Simulation summary

ScNiSi in Pnma by DFT-r2SCAN -> elongation of the equilibrium crystal shape 1.17, flatness of the equilibrium crystal shape 1.08, proportion of the equilibrium particle surface occupied by the dominant facet type 38 %, weighted surface energy of the Wulff shape 1.731 J m⁻², formation energy of a 5 nm nanoparticle -0.703 eV per atom, equilibrium morphology sphericity 0.93
ScIn(PO4)2 in I-4m2 by DFT-HSE06 -> magnetic moment 0.00 μ_B/atom